Simulation summary

monoclinic PtSeO3 [C2/m] / r2SCAN+rVV10 shifted to the HSE06 gap / index of refraction at 589 nm almost perpendicular to the ab-plane 2.19 / real part of the refractive index at 589 nm with the electric field 8° off the a axis 2.30 / index of refraction along b at a wavelength of 589 nm 2.47
monoclinic Ba3SrPd2 [C2/m] / r2SCAN+rVV10 / plasma frequency 1.98 eV / Fermi velocity vF (rms) 3.83 ×10⁵ m/s / product of resistivity and mean free path 50.5 ×10⁻¹⁶ Ω m² / lowest free-carrier plasma energy 1.92 eV / maximum plasma energy ħω_p 2.01 eV / figure of merit ρλ along the optimal transport axis 47.9 ×10⁻¹⁶ Ω m²